Calculated properties

Calculations on MnCoZn4 (space group P4/mmm) (-3% uniaxial strain along [100], other dimensions held) with PBEsol yield a density of states within about 0.2 eV of the Fermi energy of 0.561 states/eV per atom, a highest spin moment of any atom of 2.558 μ_B, a strain-induced change in total energy of 7.458 meV atom⁻¹ and a σ_uniaxial (tensile > 0) of -6.689 GPa.
Calculations on Au3 Bi2 Sn1 (space group I4/mmm, #139) with optB88-vdW yield a density of states within about 0.2 eV of the Fermi energy of 0.487 states/eV per atom.